DFT results

At the r2SCAN meta-GGA level, Ta8B15P in P-6m2 shows a density of states within about 0.4 eV of the Fermi level of 0.329 states/eV per atom.

At the LDA+SOC level, GaHfS in P4/nmm shows a density of states within about 0.4 eV of the Fermi level of 0.386 states/eV per atom.

At the HISS level, TaSi2 in P3212 shows a density of states within about 0.4 eV of the Fermi level of 0.237 states/eV per atom.

According to DFT-LDA, Bi_In in InHf3N2 in P6_3/mmc (substituted fraction x = 1/6) has a density of states within about 0.4 eV of the Fermi level of 0.351 states/eV per atom.

According to r2SCAN meta-GGA, Ca substituting for Zr in rock-salt ZrN in Fm-3m (1 in 27) has a density of states within about 0.4 eV of the Fermi level of 0.293 states/eV per atom.

At the HISS level, Ge4C in R-3m shows a density of states within about 0.4 eV of the Fermi level of 0.048 states/eV per atom.

According to DFT (PBEsol), TbTi2Ga4 in I4/mmm has a density of states within about 0.4 eV of the Fermi level of 1.609 states/eV per atom, a spin polarisation near the Fermi level of -50.78 % and a largest spin moment on one atom of 5.942 μB.

According to mBEEF, Fe_Ir (next to 3 Al and 6 Th) in AlIrTh in P31m (substituted fraction x = 1/9) has a density of states within about 0.4 eV of the Fermi level of 0.677 states/eV per atom.

At the optB88-vdW level, V_Pt (q = 0) (next to 4 S and 2 Se) in ordered PtSSe0.5Te0.5 in P2/m (24-site supercell) shows a density of states within about 0.4 eV of the Fermi level of 0.422 states/eV per atom.

At the DFT (PBEsol) level, Sn_i (q = 0) in Sn3AuSb in P1 (30-site supercell) shows a density of states within about 0.4 eV of the Fermi level of 0.456 states/eV per atom.

According to r2SCAN meta-GGA, WSi7GeC7 in Cm (middle pair) has a density of states within about 0.4 eV of the Fermi level of 0.201 states/eV per atom.

According to TM, Cu_Ni (site 1 of 3) in In5AgAuNi5 in Cm (substituted fraction x = 1/15) has a density of states within about 0.4 eV of the Fermi level of 0.504 states/eV per atom.

At the HISS level, ordered Sr0.5Ca0.5PdGa2Si in C2 shows a density of states within about 0.4 eV of the Fermi level of 0.235 states/eV per atom and an energy of mixing from CaPdGa2Si and SrPdGa2Si in the Imm2 structure of 3.036 meV/atom.

At the r2SCAN meta-GGA level, Ru_Ir (q = 0) (next to 6 La and 1 Ru) in RhIr2RuLa6 in R3 (30-site supercell) shows a density of states within about 0.4 eV of the Fermi level of 0.532 states/eV per atom.

According to r2SCAN meta-GGA, a neutral C vacancy in Mg2Sc6CO in Fm-3m (40-atom cell) (remark: doubtful: the average over energy may be far from the value at the Fermi level itself, and can even change the other way) has a density of states within about 0.4 eV of the Fermi level of 0.799 states/eV per atom.

According to vdW-DF3-opt2, Ga4InCu3Y2 in P-4m2 has a density of states within about 0.4 eV of the Fermi level of 0.371 states/eV per atom.